DFT results

crystal; system; method; remark; result
the reaction SiCl2I* → SiCl2* + I* on Si-terminated C54-TiSi2(111); -; optB88-vdW//rev-vdW-DF2; the same calculation in rev-vdW-DF2 missed its lab check; intrinsic activation energy of the surface step, from the adsorbed reactant 0.08 eV
CCHCHC(CH)CHC* → CCHCHCCHC* + CH* on Ru(0001); -; rev-vdW-DF2; this method missed its lab check; intrinsic activation energy of the surface step, from the adsorbed reactant 0.61 eV
the reaction Mo(N(CH3)2)* → Mo* + N(CH3)2* on Mo(110) precovered with 10.7 O per nm²; 1.12 nm² cell; rev-vdW-DF2; "this method missed its lab check on clean surfaces' barriers; the layer rearranges into a higher form than its reference, and a lower one may exist; the layer has a lower arrangement that the search missed; the barrier may be too high, as the path starts above the reactants' lowest state"; intrinsic activation energy of the surface step, from the adsorbed reactant 1.50 eV
the reaction H2O* → OH* + H* on Ir(211); -; rev-vdW-DF2; this method missed its lab check; "intrinsic activation energy of the surface step, from the adsorbed reactant 0.62 eV; transition-state energy referenced to the vapor-phase reactant -0.11 eV"
the reaction BHBr2* → BBr2* + H* on W(110); -; RPBE//rev-vdW-DF2; -; "intrinsic activation energy of the surface step, from the adsorbed reactant 0.49 eV; transition-state energy referenced to the vapor-phase reactant -1.30 eV"
the reaction NiF* → Ni* + F* on Si-terminated NiSi2(111); -; RPBE//rev-vdW-DF2; the saddle is mainly another motion than the bond's breaking; intrinsic activation energy of the surface step, from the adsorbed reactant 0.02 eV
SiH2N(CH3)2(a) → N(CH3)2(a) + SiH2(a), NiSi(111), Ni/Si termination; -; rev-vdW-DF2; this method missed its lab check; intrinsic activation energy of the surface step, from the adsorbed reactant 0.64 eV
detachment of P(CH3)3 from the Cu adatom of Cu(P(CH3)3)* on Cu(111), with P(CH3)3 remaining on the surface; -; RPBE//rev-vdW-DF2; -; intrinsic activation energy of the surface step, from the adsorbed reactant 1.05 eV
decomposition of surface-bound CH2C(C)OH to surface-bound CHC(C)OH and hydrogen adatom on Rh(211); -; optB88-vdW//rev-vdW-DF2; the same calculation in rev-vdW-DF2 missed its lab check; intrinsic activation energy of the surface step, from the adsorbed reactant 0.36 eV